Q: What does PBE give for rhombohedral Gd1 Pt8 [R-3m, No. 166]?
A: The shear modulus is 51 GPa and the Young's modulus is 139 GPa.

Q: What does PBE give for hexagonal As2 Ni1 Zr2 [P6$_{3}$/mmc, No. 194]?
A: The shear modulus is 68 GPa and the Young's modulus is 176 GPa.

Task: estimate the r2SCAN result for MgPd9TlPb [I4mm].
Answer: shear modulus 37 GPa and Young's modulus 103 GPa

Task: estimate the r2SCAN result for rhombohedral Au3 La4 Pt11 [R-3m, No. 166].
Answer: shear modulus 54 GPa and Young's modulus 145 GPa

Q: What does r2SCAN+rVV10 give for hexagonal Cl3 Rb1 V1 [P6$_{3}$/mmc, No. 194]?
A: The shear modulus is 8 GPa and the Young's modulus is 21 GPa.

Q: What does r2SCAN give for tetragonal Co1 Ge3 La1 [I4mm, No. 107]?
A: The shear modulus is 59 GPa and the Young's modulus is 149 GPa.

Task: estimate the r2SCAN+rVV10 result for orthorhombic Ba1 Cd1 Na2 P2 [Pmc2$_{1}$, No. 26].
Answer: shear modulus 16 GPa and Young's modulus 42 GPa

Task: estimate the r2SCAN result for cubic Nb1 W1 [Fd-3m, No. 227].
Answer: shear modulus 76 GPa and Young's modulus 207 GPa

Q: What does r2SCAN give for orthorhombic Ca2 Ga2 O5 [Ima2, No. 46]?
A: The shear modulus is 69 GPa and the Young's modulus is 178 GPa.

Q: What does PBE give for hexagonal VSi$_{2}$?
A: The shear modulus is 148 GPa and the Young's modulus is 345 GPa.
When it is measured, the shear modulus is 142 GPa and the Young's modulus is 331 GPa.

Q: What does r2SCAN give for tetragonal Ir4 K1 Si4 Sr1 [P4/mmm, No. 123]?
A: The shear modulus is 61 GPa and the Young's modulus is 138 GPa.

Task: estimate the r2SCAN result for tetragonal Ca1 Co2 Si2 [I4/mmm, No. 139].
Answer: shear modulus 90 GPa and Young's modulus 217 GPa

Task: estimate the r2SCAN result for orthorhombic B10 Cr7 [Cmmm, No. 65].
Answer: shear modulus 197 GPa and Young's modulus 459 GPa

Task: estimate the r2SCAN result for cubic Lu1 Os2 [Fd-3m, No. 227].
Answer: shear modulus 39.9 GPa and Young's modulus 113 GPa

Q: What does r2SCAN give for orthorhombic B2 Ru1 W2 [Cmmm, No. 65]?
A: The shear modulus is 173 GPa and the Young's modulus is 443 GPa.

Task: estimate the r2SCAN result for tetragonal Mg1 Sn1 Y1 [I4/mmm, No. 139].
Answer: shear modulus 42 GPa and Young's modulus 103 GPa